First-principles data

compound & symmetry & system & functional & computed VBM–CBM gap [eV] & measured \\
\hline
Mg$_2$BeCd$_3$Se$_6$ (magnesium beryllium cadmium selenide) & P3m1, no. 156 & - & HSE06 & 2.01 & - \\
Sr$_2$Zn$_2$As$_3$ (strontium zinc arsenide) & C2/m, no. 12 & ε$_{biax}$ = -1.2% in the (001) plane & HSE06 & 0.66 & - \\
PbSnTe$_2$ (lead tin telluride) & P$\bar{1}$, no. 2 & P$\bar{1}$ configuration & B1WC & 0.69 & - \\
C23H12F3NO6Te4 & P-1 & - & HSE06+D3(BJ) & 1.46 & - \\
C14H4Se12 & P-1 & - & GW (G0W0 from r2SCAN) & 2.27 & - \\
CoNi$_3$Cu$_4$ intermetallic & I4/mmm, no. 139 & external pressure of 15 GPa & r²SCAN & 0.00 & - \\
h-tungsten trioxide & P6/mmm, no. 191 & ε$_{biax}$ = +2% in the (11$\bar{2}$0) plane & HSE06 & 1.60 & WO3 (hexagonal, P6/mmm): optical gap = 3.17 eV (nanostructure, hydrothermal nanosheet film grown with 20% ethanol, UV-Vis Tauc plot) \\
Ag$_2$BaSiSe$_2$Te$_2$ & Fmm2, no. 42 & - & WC & 0.23 & - \\